SnGeSeTe (space group R3m), (11-20) surface, 8.4 Å film by PBEsol → electron affinity (EA) 4.10 eV
monoclinic Ge2SSe (space group P2_1/m) by rVV10 → direction-averaged hole mass m_h (harmonic mean) 0.560 m₀, G_VRH 16.77 GPa, polycrystalline Young's modulus (Hill) 42.43 GPa, Hill-averaged Poisson ratio 0.265